Computed values

Task: estimate the DFT-PBE result for the (010) surface of AgCuSnSe3 (Cm) (4.1 Å film).
Answer: VBM depth below vacuum 5.07 eV

Task: estimate the DFT-PBEsol result for a (010) slab of monoclinic ScCu2InO4 (C2/m) (6.5 Å thick film).
Answer: VBM depth below vacuum 4.67 eV

Q: What does DFT (LDA) give for a (11-20) slab of rhombohedral ScGaZnO4 (R3m) (4.9 Å thick film)?
A: The VBM depth below vacuum is 5.94 eV.

Task: estimate the DFT (r2SCAN) result for a (11-20) slab of trigonal MgZn3O4 (P3m1) (4.9 Å thick film).
Answer: VBM depth below vacuum 6.01 eV

Q: What does RPBE give for a (110) slab of rock-salt PbSe (11.0 Å thick film)?
A: The VBM depth below vacuum is 4.29 eV.

Task: estimate the rSCAN result for the (001) surface of rock-salt MgSe (Fm-3m) (16.3 Å film).
Answer: VBM depth below vacuum 5.57 eV

Q: What does PBE0@PBE give for an ultrathin sheet of monoclinic As4S3Se3 (Cm) (3L) (remark: doubtful)?
A: The VBM depth below vacuum is 5.54 eV.

Task: estimate the vdW-DF-cx result for the (010) surface of monoclinic ZrO2 (P21/c) (5.2 Å film).
Answer: VBM depth below vacuum 3.69 eV

Q: What does PBE+D3 give for an ultrathin sheet of rhombohedral Bi2Se3 (2L)?
A: The VBM depth below vacuum is 5.63 eV.

Task: estimate the DFT (LDA) result for a (11-20) slab of trigonal LiCaAlF6 (P312) (10.0 Å thick film).
Answer: VBM depth below vacuum 8.83 eV

Task: estimate the DFT-PBEsol result for an ultrathin sheet of InGaSe2 (remark: doubtful).
Answer: VBM depth below vacuum 6.01 eV

Task: estimate the DFT-PBE result for an ultrathin sheet of BiSbS2Te.
Answer: VBM depth below vacuum 5.98 eV

Task: estimate the hybrid DFT (HSE06) result for the (010) surface of CdZnSe2 (Cm) (8.3 Å film).
Answer: VBM depth below vacuum 6.39 eV

Task: estimate the HSE06@PBE result for an ultrathin sheet of monoclinic BiSbS3 (Cm) (2L) (remark: doubtful).
Answer: VBM depth below vacuum 6.54 eV

Q: What does r2SCAN+D3(BJ) give for a sheet of BiSbSe2Te (R3m) (2 layers) (remark: doubtful)?
A: The VBM depth below vacuum is 5.48 eV.

Q: What does revPBE give for a (11-20) slab of trigonal K2PtSi2 (P-3m1) (5.7 Å thick film)?
A: The VBM depth below vacuum is 2.84 eV.

Task: estimate the DFT-PBEsol result for a (110) slab of tetragonal CsTlClBr (P4mm) (3.4 Å thick film).
Answer: VBM depth below vacuum 5.26 eV

Q: What does DFT-PBEsol give for a (11-20) slab of trigonal InGa2PAs2 (P3m1) (6.1 Å thick film)?
A: The VBM depth below vacuum is 5.14 eV.

Q: What does PBE+D3(BJ) give for a sheet of Sn2SSe3 (P-3m1) (2 layers)?
A: The VBM depth below vacuum is 6.03 eV.

Q: What does PBE+D4 give for a (11-20) slab of trigonal CdZnTe2 (P3m1) (6.6 Å thick film)?
A: The VBM depth below vacuum is 5.45 eV.

Q: What does DFT (LDA) give for a (11-20) slab of rhombohedral PbHgS2 (R3m) (8.2 Å thick film)?
A: The VBM depth below vacuum is 5.44 eV.

Task: estimate the DFT (LDA) result for a (11-20) slab of rhombohedral PbCdSeTe (R3m) (4.3 Å thick film).
Answer: VBM depth below vacuum 5.31 eV

Q: What does PBE+SOC give for an ultrathin sheet of ZrSe2?
A: The VBM depth below vacuum is 5.34 eV.

Task: estimate the DFT-PBE result for an ultrathin sheet of orthorhombic BN (Fmm2) (2L).
Answer: VBM depth below vacuum 5.76 eV